First-principles data

| crystal | space group | case | theory | remark | result |
|---|---|---|---|---|---|
| rhombohedral ordered In₀.₈₇₅Ga₀.₁₂₅Se | R3m | ultrathin sheet, 2 layers | r2SCAN+D3(BJ) | doubtful | E_vac − E_CBM 4.4 eV |
| hexagonal Zr₅Sn₃S | P6₃/mcm | neutral zirconium vacancy defect (17-fold site), 36-atom cell, from the pure elements | r2SCAN | - | formation enthalpy 2.4 eV |
| tetragonal V₇WMo₄Pd₄ | I4mm | - | PBEsol | - | theoretical electronic band gap 0.0 eV |
| tetragonal Zr₄RuPd | P4/mmm | neutral palladium on the ruthenium site, 24-atom cell, from the pure elements | r2SCAN | - | formation enthalpy -0.1 eV |
| tetragonal PtPd₅As | P4/mmm | neutral arsenic on the palladium site (12-fold site), 28-atom cell | r2SCAN | - | density of states N(E) averaged over approximately E_F ± 0.4 eV 0.625 states/eV per atom |
| cubic rubidium trichloromanganate (RbMnCl₃) | Pm3̄m | neutral chlorine vacancy defect, 40-atom cell | PBEsol | doubtful: the run may have ended in a false, metastable or unconverged electronic or spin state | total spin magnetic moment of the cell 0.000 μ_B |
| AlB2-type yttrium disilicide | - | ruthenium-for-silicon substitution, 1 in 16 | WC | doubtful: it includes the strain energy of another functional's geometry | energy of substitution -1.8 eV |
| rhombohedral tristrontium dibismuthide (Sr₃Bi₂) | R3̄c | (101̄1) face, 10.4 Å film | SCAN+rVV10 | - | ionisation energy 3.5 eV |
| rhombohedral Sc₃HfAl₈ | R3m | - | v2-sregTM | - | density of states N(E) averaged over approximately E_F ± 0.4 eV 0.488 states/eV per atom |
| orthorhombic CoTeBr | Pmmn | ultrathin sheet, 2 layers | rVV10 | - | WF 5.8 eV |
| Ta10Ge7 | P-31m | Zn substituting for Ge (6-fold site), 1 in 14 | PBEsol | - | energy of substitution 0.8 eV |
| rhombohedral In₃Te₄ | R3̄m | sulfur-for-tellurium substitution (3-fold site), 1 in 16 | rVV10 | - | density of states N(E) averaged over approximately E_F ± 0.4 eV 0.318 states/eV per atom |